Crystal	Symmetry	System	Functional	Density of states within about 0.4 eV of the Fermi energy [states/eV per atom]
monoclinic ZrTaIr2Si2	P21/m	-	MS0	0.456
rhombohedral PdSe (palladium monoselenide)	R3m	neutral antisite Pd on the Se sublattice, 30-atom supercell	r²SCAN	0.502